DFT results

We ran r²SCAN on CuNi$_4$Ca (P$\bar{6}$m2, no. 187) and found that its reflectance at 450 nm is 55 %, its reflectance at 550 nm is 61 %, its reflectance at 633 nm is 64 % and its reflectance at 650 nm is 64 %. We ran r²SCAN on ScTi2AlN (P4/mmm) and found that its reflectance at 450 nm is 56 %, its reflectance at 550 nm is 48 %, its reflectance at 633 nm is 49 % and its reflectance at 650 nm is 49 %. When Zn$_5$AgMg$_6$ (Cmmm, no. 65) is calculated with r²SCAN, the reflectance at 450 nm is 81 %, the reflectance at 550 nm is 83 %, the reflectance at 633 nm is 90 % and the reflectance at 650 nm is 90 %. When ScTi4Fe5 (P4/mmm) is calculated with r²SCAN, the reflectance at 450 nm is 60 %, the reflectance at 550 nm is 58 %, the reflectance at 633 nm is 58 % and the reflectance at 650 nm is 58 %. We ran r²SCAN on Zn$_2$RhLa$_2$ (C2/m, no. 12) and found that its reflectance at 450 nm is 50 %, its reflectance at 550 nm is 49 %, its reflectance at 633 nm is 59 % and its reflectance at 650 nm is 60 %. When Co$_4$TiSc (F$\bar{4}$3m, no. 216) is calculated with r²SCAN, the reflectance at 450 nm is 59 %, the reflectance at 550 nm is 58 %, the reflectance at 633 nm is 62 % and the reflectance at 650 nm is 62 %. We ran r²SCAN on SrScSi4 (Pbam) and found that its reflectance at 450 nm is 49 %, its reflectance at 550 nm is 51 %, its reflectance at 633 nm is 55 % and its reflectance at 650 nm is 57 %. We ran r²SCAN on GaLaSrGe (Amm2, no. 38) and found that its reflectance at 450 nm is 48 %, its reflectance at 550 nm is 46 %, its reflectance at 633 nm is 43 % and its reflectance at 650 nm is 43 %.